Simulation summary

| Compound | Space group | Method | Formation energy [eV/atom] |
|---|---|---|---|
| BeAg2GeS4 | I-42m | vdW-DF3-opt2 | -0.48 |